Computed values

When N on O's site with added H near the interface of amorphous Al2O3 on β-Ga2O3(-201) (3.3 Å into the β-Ga2O3 from interface 1) is calculated with r2SCAN (remark: one site in one model; this method missed its lab check), the N-H bond length (charge state 0) is 1.012 Å, the harmonic N-H stretch wavenumber (charge state 0) is 3542 cm-1, the anharmonic N-H stretch wavenumber (charge state 0) is 3396 cm-1, the harmonic N-D stretch wavenumber (charge state 0) is 2588 cm-1 and the anharmonic N-D stretch wavenumber (charge state 0) is 2510 cm-1.
When a substitutional Re impurity at the Al site (Re_{Al}) in V₂AlC (space group No. 194) is calculated with RPBE on r²SCAN geometries (remark: not checked against measurements), the solution energy (against bulk Re and bulk Al) is 0.97 eV.
We ran r²SCAN+rVV10 on a wurtzite GaN(0001) capacitor with short-circuited Nb(110) electrodes (8 cation planes thick, bcc Nb strained to fit the film, single domain, planes counted from the interface that the polarization points away from) (remark: not checked against measurements; an electrode reconstructed; an interface reacted) and found that its mean cation Bader charge in cation plane 1 is 0.84 e, its mean cation Bader charge in cation plane 2 is 1.62 e, its mean cation Bader charge in cation plane 3 is 1.62 e, its mean cation Bader charge in cation plane 4 is 1.62 e, its mean cation Bader charge in cation plane 5 is 1.62 e and its mean cation Bader charge in cation plane 6 is 1.62 e.
When a substitutional Zn impurity at the Ga site neighboring a substitutional In impurity at the Ga site (Zn_{Ga}–In_{Ga}) in beta-Ga₂O₃ (charge 0, spin 1/2, on the Ga site with 4 O at a mean 1.84 Å and the Ga site with 6 O at a mean 2.00 Å, about Cs symmetry, nucleus: Ga with 6 O at 1.92 to 2.08 Å, 2.05 Å from the atom with the most spin, mean of 2 alike) is calculated with DD-PBE0 on HSE06 geometries (remark: the isotropic part lacks core polarization), the isotropic ⁶⁹Ga hyperfine coupling a is -50.4 MHz and the axial ⁶⁹Ga hyperfine coupling b (A∥ = a + 2b) is -0.64 MHz.
When a surface O atom (bonded to H and Si, and to Si of the adsorbate; donating an H bond to O; 0.1 Å above the adsorbate-free surface's top heavy atom) beside intact adsorbed SiCl2 on alpha-quartz SiO₂(0001) bearing 9.7 geminal silanol groups per square nanometer (coverage 0.70 per nm²) is calculated with PBEsol ΔSCF on r²SCAN+rVV10 geometries (remark: its lab check passed, but had no case like this), the core-level O 1s binding energy (from the vacuum level of the adsorbate-free surface, calibrated to one measured line) is 539.07 eV and the core-level O 1s binding-energy shift (relative to the substrate's own line) is 1.09 eV.
We ran rev-vdW-DF2 on atomic N on the stepped Ru(10-15) surface (the most weakly bound atom of an adsorbed layer of 4.9 N atoms/nm² (5 per cell), with the others left on the surface, most stable site) and found that its largest displacement of a host atom (in the cell, from all its N atoms together) is 0.15 Å and its strain energy of the host lattice (in the cell, from all its N atoms together) is 0.91 eV.
When an ordered monolayer of the thiol C18H38S (R-SH → RS* + ½ H2, R = octadecyl) on bare CoSi2(111), ending in a Si-Co-Si trilayer (5.47 molecules per nm², 2 per cell) is calculated with BEEF-vdW on rev-vdW-DF2 geometries (remark: not checked against measurements), the reaction energy per molecule (from the uncoated surface and the gas, negative if favourable) is 0.13 eV and the work function of the uncoated surface is 5.36 eV.
We ran r²SCAN on HSE06 geometries on a H interstitial neighboring a substitutional C impurity at the B site (Hᵢ–C_{B}) in cubic BN (charge -1, spin 1/2, about Cs symmetry, nucleus: B with 4 N at 1.53 to 1.57 Å, 2.21 Å from the atom with the most spin, mean of 2 alike) (remark: this charge is never the stable one) and found that its quadrupole coupling eQVzz/h of ¹¹B is -0.24 MHz and its net spin on the atom (in its Voronoi cell) is 0.011 electrons.
We ran PBEsol on r²SCAN geometries on vacancy-mediated migration of Re in WC (space group No. 187) (on W's site, paired with a vacancy of W) (remark: the same calculation in r2SCAN missed its lab check) and found that its activation energy of diffusion at a fixed vacancy concentration is 4.09 eV.
We ran r²SCAN molecular dynamics on the recoil ejection of MoH from the surface of initially adsorbate-free Mo(110) slab with H added at an areal density of 10.7 nm⁻² (kick along the outward normal to the group MoH as a whole with ligands that it shared with its neighbours, which has 10 Mo-Mo, 2 Mo-H and 2 H-Mo bonds to the surface and whose Mo lies 1.06 Å below the highest atom, 0.84 nm² cell at 0 K, one trajectory after a recoil of 8.915 eV) and found that its gain in potential energy (at 132.98 fs) is 7.52 eV, its gain in potential energy (at 170.59 fs) is 7.75 eV and its gain in potential energy (at 207.7 fs) is 7.84 eV.
When zinc-blende SiC (3C, F-43m) with 3.12% Be substitution on the C sublattice (1.5×10²¹ dopants/cm³) (periodic array of neutral dopants, at the undoped r2SCAN lattice, site symmetry -42m, no spin-orbit coupling) is calculated with LAK on r²SCAN geometries (remark: not checked against measurements; another form is close in energy, and other methods may prefer it), the magnetic moment per dopant is 2 μB, the magnetic moment on Be is 0.43 μB and the magnetic moment on Be's neighbors is 0.40 μB.
When an O atom (bonded to 1 Ga and 2 Zn; to 1 Ga and 3 Zn without the defect; 2.89 Å from the defect) at an O vacancy holding one H (charge -1; as H on metal; the missing O was bonded to 1 Ga and 3 Zn; nearest metals Zn at 1.9 Å, Zn at 2.0 Å, Ga at 2.1 Å, Zn at 2.7 Å and Ga at 2.8 Å) in In-Ga-Zn oxide (amorphous, 1:3:6 metal atomic ratio) is calculated with LAK on r²SCAN geometries (remark: such values missed their lab check; a learned potential made the glass; metals trap two of the electrons, and in HSE06 such forms are almost never as stable as charge +1), the quadrupole coupling C_Q of ¹⁷O is 3.77 MHz.